First-principles data

Crystal & Symmetry & System & Functional & Remark & Result \\
\hline
orthorhombic NbTi$_{2}$Ba$_{3}$O$_{9}$ & Cmmm & - & optB88-vdW & doubtful & density of electronic states g(E) within roughly 0.4 eV on either side of the Fermi level 0.192 states/eV per atom \\
monoclinic Ti$_{7}$HfSi$_{8}$ & Pm & uniaxially strained by +1% along [010] & DFT-PBEsol & - & density of electronic states g(E) within roughly 0.4 eV on either side of the Fermi level 0.387 states/eV per atom; E(ε) − E(0) 0.869 meV atom⁻¹; σ (uniaxial, tension positive) 2.091 GPa \\
rhombohedral CoIr & R$\bar{3}$m & - & DFT-PBE & - & density of electronic states g(E) within roughly 0.4 eV on either side of the Fermi level 1.266 states/eV per atom; maximum atom-resolved spin moment 1.500 μ_B \\
trigonal Sn$_{4}$S$_{5}$Se$_{3}$ & P3m1 & - & PBE+D3(BJ) & - & density of electronic states g(E) within roughly 0.4 eV on either side of the Fermi level 0.394 states/eV per atom \\
orthorhombic Sn$_{3}$WS$_{8}$ & Imm2 & - & PBE+D3(BJ) & - & density of electronic states g(E) within roughly 0.4 eV on either side of the Fermi level 0.223 states/eV per atom \\
trigonal PbSi$_{5}$C$_{3}$Ge$_{3}$ & P3m1 & uniaxially strained by +0.75% along [1$\bar{1}$00] & DFT-PBE & - & density of electronic states g(E) within roughly 0.4 eV on either side of the Fermi level 0.103 states/eV per atom \\
tetragonal VTiO$_{4}$ & P$\bar{4}$2$_{1}$m & - & DFT (LDA) & - & density of electronic states g(E) within roughly 0.4 eV on either side of the Fermi level 0.432 states/eV per atom; spin polarization near the Fermi level 63.94 %; maximum atom-resolved spin moment 0.772 μ_B \\
TaSSe & P-3m1 & P-3m1 order with 10% unlike pairs & RPBE & doubtful & density of electronic states g(E) within roughly 0.4 eV on either side of the Fermi level 0.631 states/eV per atom \\
NbTiV2O8 & Pm & - & DFT-PBE & - & density of electronic states g(E) within roughly 0.4 eV on either side of the Fermi level 0.361 states/eV per atom; spin polarization near the Fermi level 91.29 %; maximum atom-resolved spin moment 1.428 μ_B \\
cubic Fe$_{2}$CuSe$_{4}$ & Fd$\bar{3}$m & - & DFT-PBEsol & - & density of electronic states g(E) within roughly 0.4 eV on either side of the Fermi level 0.910 states/eV per atom; spin polarization near the Fermi level -37.98 %; maximum atom-resolved spin moment 0.536 μ_B \\
monoclinic Ti$_{2}$ZrHfSi$_{2}$Ge$_{2}$ & Pm & (100) plane strained biaxially by -2% & DFT-PBEsol & - & density of electronic states g(E) within roughly 0.4 eV on either side of the Fermi level 0.383 states/eV per atom \\
orthorhombic IrRu$_{2}$NbO$_{8}$ & Imm2 & - & optB88-vdW & - & density of electronic states g(E) within roughly 0.4 eV on either side of the Fermi level 0.481 states/eV per atom \\
Al2B2N3As & P3m1 & - & TPSS & - & density of electronic states g(E) within roughly 0.4 eV on either side of the Fermi level 0.098 states/eV per atom \\
simple cubic bismuth & - & - & PBE+D3(BJ) & doubtful & density of electronic states g(E) within roughly 0.4 eV on either side of the Fermi level 0.638 states/eV per atom \\
trigonal Mo$_{3}$W$_{2}$NbC$_{6}$ & P3m1 & - & revTPSS & - & density of electronic states g(E) within roughly 0.4 eV on either side of the Fermi level 0.284 states/eV per atom \\
trigonal B$_{2}$NP & P3m1 & under 3 GPa pressure & r²SCAN+D3(BJ) & - & density of electronic states g(E) within roughly 0.4 eV on either side of the Fermi level 0.229 states/eV per atom \\